{"compound": "Zn4S3Se", "space_group": "P3m1", "system": "under uniaxial strain of +2% in the [11-20] direction", "method": "DFT-PBE", "effective mass of electrons [mₑ]": 0.16}
{"compound": "BiCuOTe", "space_group": "P4/nmm", "system": "(100) biaxial strain, ε = -1%", "method": "DFT (r2SCAN)", "strain energy Es [meV per atom]": 1.808, "average in-plane stress (tensile positive) [GPa]": -1.381}
{"compound": "intermetallic Pt4AgCuIn2", "space_group": "P4/mmm", "system": "under uniaxial strain of -3% in the [110] direction", "method": "DFT (LDA)", "cell volume per atom [A^3/atom]": 15.3}
{"compound": "Sc2MgN2F2", "space_group": "F-43m", "method": "SevenNet-0 (machine-learned potential)", "aggregate compressional wave velocity VP [km/s]": 6.613, "aggregate shear-wave velocity VS [km/s]": 3.100, "elastic-constant Debye temperature TD [K]": 434.2}
{"compound": "gallium aluminum nitride GaAl3N4", "space_group": "Pm", "system": "Pm ordering, 33% unlike pairs", "method": "DFT-PBE", "cell volume per atom [A^3/atom]": 10.9}
{"compound": "calcium cadmium zinc oxide CaCdZn2O4", "space_group": "Amm2", "system": "(010) biaxial strain, ε = +1.5%", "method": "PBEsol+SOC", "direction-averaged hole mass mh (harmonic mean) [mₑ]": 0.572}
{"compound": "IrCo2NiAl4", "space_group": "Pmmm", "system": "-2.25% biaxial strain in the (001) plane, other dimensions held", "method": "DFT-PBEsol", "average DOS within approximately ±0.2 eV of the Fermi level [states/eV per atom]": 0.469, "largest local magnetic moment (spin contribution) [μB]": 0.043, "strain energy Es [meV per atom]": 17.57, "average in-plane stress (tensile positive) [GPa]": -10.57}
{"compound": "Sr3LaMn2O8", "space_group": "Amm2", "method": "PBE+U", "net magnetization [μ_B/atom]": 0.50}